DFT results

Ag3AuAl4S2Te6 [#1] / PBEsol / mean interatomic distance between gold and its 4 nearest neighbouring atoms: 2.668 Å